orthorhombic BaZrTe3 (space group Pnma, orthorhombic)
functional: r²SCAN+rVV10
formation energy from the elements: -1.44 eV/atom